Q: What does DFT (PBEsol) give for Hf2ZrTiO8 (space group C222) (+1.5% biaxial strain in the (001) plane)?
A: The cell length a is 5.635 Å, the unit-cell parameter b is 10.47 Å, the unit cell dimension c is 5.459 Å, the mass per unit volume is 6.434 g/cm^3, the ⟨d_NN⟩ is 2.003 Å and the shortest bond length from Ti to its first coordination sphere is 1.954 Å.

Q: What does HSE06 hybrid DFT give for ScIn3C3 (space group P63/mmc)?
A: The calculated energy band gap is 1.00 eV.